First-principles data

crystal & symmetry & case & theory & remark & result \\
\hline
MnCr2Se4 & Fd-3m & neutral O interstitial, 28-atom cell & PBEsol & - & total magnetic moment per cell 44 Bohr magnetons; largest single-site spin moment (m$_{max}$) 3.950 Bohr magnetons \\
ZrAg$_5$ & P4/mmm & Cd$_{\mathrm{Ag}}$ (site 3 of 3), substituted fraction x = 1/20 & AM05 & doubtful: it includes the strain energy of another functional's geometry & substitution energy E$_{sub}$ -0.2 eV \\
BaMg5Pt2 & Immm & (010) surface, 12.2 Å film & HSE12s & - & DOS near E$_F$ (about ±0.2 eV) 0.494 states/eV per atom \\
Sc$_2$Ti$_2$N$_3$ & P-1 & C$_{\mathrm{N}}$ (next to 4 Sc and 2 Ti), substituted fraction x = 1/15 & HSE06 & - & DOS near E$_F$ (about ±0.4 eV) 0.294 states/eV per atom \\
In$_2$S$_2$Se & C2/c & - & LDA & doubtful: it includes the strain energy of another functional's geometry & formation energy from the elements -0.6 eV atom⁻¹ \\
MoIr$_2$ & I4$_1$/amd & (101) facet, 7.6 Å thick & HSE06 & - & electron work function 4.8 eV \\
WAl & P4/nmm & (101) surface, 11.3 Å film & SOGGA & - & DOS near E$_F$ (about ±0.2 eV) 0.471 states/eV per atom \\
GdCu$_2$In & - & (110) slab, approx. thickness 9 Å, Hf instead of the outermost Gd & PBEsol+SOC & - & electron work function 4.4 eV \\
YSc$_2$InN & P4/mmm & neutral Y$_{\mathrm{Sc}}$, 30-atom supercell, elemental reference states & optB88-vdW & doubtful: it includes the strain energy of another functional's geometry & formation energy 0.3 eV \\
CdHg$_4$Te$_5$ & Imm2 & - & Stillinger-Weber (force field) & - & softest optical mode frequency at q = 0 (negative if unstable) 33.14 cm-1 \\
LaZnPO & P4/nmm & (100) facet, 6.0 Å thick & MACE-MPA-0 (machine-learned potential) & - & specific surface energy 0.9 J/m² \\
In$_3$GaTeSe$_3$ & Cm & - & PET-MAD-S 1.6+D3(BJ) (machine-learned potential) & - & mean atomic volume 29 A^3/atom \\
RbBe$_2$F$_5$ & C2 & neutral H$_{\mathrm{i}}$, 32-atom supercell, elemental reference states & HSE06 & - & formation energy 2.5 eV \\
Cs$_2$MgCdSbAs & I2$_1$2$_1$2$_1$ & - & mBEEF & - & electron band mass 0.18 mₑ \\
Ti$_3$Nb$_2$Al$_2$ & R-3m & neutral Va$_{\mathrm{Nb}}$, 28-atom supercell, elemental reference states & PBEsol & - & formation energy 2.2 eV \\
Au$_2$BrI & Cmme & Co$_{\mathrm{Au}}$ (6-fold site), substituted fraction x = 1/16 & r²SCAN+rVV10 & - & computed largest energy gap near the Fermi level 1.064 eV; computed HOMO-LUMO gap 1.064 eV \\